First-principles data

| Formula | Space group | Theory | c13 [GPa] | c33 [GPa] | c44 [GPa] | VRH Poisson's ratio | Polycrystalline longitudinal elastic wave velocity vl [km s⁻¹] | Polycrystalline shear wave velocity [km s⁻¹] |
|---|---|---|---|---|---|---|---|---|
| RbSbTe2 | R3m | DFT-r2SCAN | 17.99 | 49.24 | 16.81 | 0.266 | 3.091 | 1.744 |
| MgScHf | I4mm | DFT-r2SCAN | 50.86 | 85.07 | 68.32 | 0.226 | 4.558 | 2.712 |